* dissociative electron attachment to gas-phase WO2I2 yielding WOI2⁻ + O: CCSD(T)//ωB97X-D3(BJ) (remark: not checked against measurements; some of this molecule's thresholds have a large triples correction) Eth (thermochemical, 0 K) 4.87 eV
* dissociative electron attachment to gas-phase BHBr2 yielding BHBr⁻ + Br: B2GP-PLYP-D3(BJ)//ωB97X-D3(BJ) (remark: not checked against measurements) Eth (thermochemical, 0 K) 3.58 eV
* the gas-phase dissociative ionization e⁻ + Co(OAc)2 → Co(OAc)⁺ + OAc + 2 e⁻: ωB97M-V//ωB97X-D3(BJ) (remark: not checked against measurements) Eth (thermochemical, 0 K) 12.18 eV
* gas-phase reaction e + IrI(CO)2 → Ir(CO)2 + I⁺ + 2e: ωB97M-V//ωB97X-D3(BJ) (remark: not checked against measurements; includes a large, rough spin-orbit shift) Eth (thermochemical, 0 K) 12.88 eV
* the gas-phase dissociative ionization e⁻ + SiF3(hfac) → SiF2(hfac) + F⁺ + 2 e⁻, hfac: hexafluoroacetylacetonato: r²SCAN-D4//ωB97X-D3(BJ) (remark: not checked against measurements) Eth (thermochemical, 0 K) 21.86 eV
* the gas-phase dissociative electron attachment e⁻ + tBuNHNH2 → NHtBu⁻ + NH2, parent molecule: tert-butylhydrazine: PBE0-D3(BJ)//ωB97X-D3(BJ) (remark: not checked against measurements) Eth (thermochemical, 0 K) 2.02 eV
* the gas-phase dissociative ionization e⁻ + GaCl2(OPh) → GaCl2 + OPh⁺ + 2 e⁻: r²SCAN-D4//ωB97X-D3(BJ) (remark: not checked against measurements) Eth (thermochemical, 0 K) 11.47 eV
* fragmentation of gaseous Ta(NH2)3 into Ta(NH2)2 and NH2⁻ upon electron capture: PBE0-D3(BJ)//ωB97X-D3(BJ) (remark: not checked against measurements) Eth (thermochemical, 0 K) 3.68 eV
* electron-impact cracking of MoCl4Br gas to MoCl4⁺ + Br + 2e⁻: PBE0-D3(BJ)//ωB97X-D3(BJ) (remark: not checked against measurements) Eth (thermochemical, 0 K) 10.09 eV
* gas-phase dissociative electron attachment e⁻ + CrCp → Cr⁻ + Cp: CCSD(T)//ωB97X-D3(BJ) (remark: not checked against measurements) Eth (thermochemical, 0 K) 2.00 eV
* electron-impact cracking of TeF3 gas to TeF2⁺ + F + 2e⁻: r²SCAN-D4//ωB97X-D3(BJ) (remark: not checked against measurements) Eth (thermochemical, 0 K) 12.60 eV
* the gas-phase dissociative ionization e⁻ + RuI(CO)3 → RuI(CO)2⁺ + CO + 2 e⁻: ωB97M-V//ωB97X-D3(BJ) (remark: not checked against measurements) Eth (thermochemical, 0 K) 9.64 eV